HSE06 gives a tellurium-for-antimony substitution (Te_Sb) in rhombohedral B2BaO7Sb2 [R32] a (0/+1) charge transition level above the VBM of 2.96 eV, a (0/+1) charge transition level below the CBM of 0.63 eV, a (-1/0) charge transition level above the VBM of 3.04 eV and a (-1/0) charge transition level below the CBM of 0.54 eV.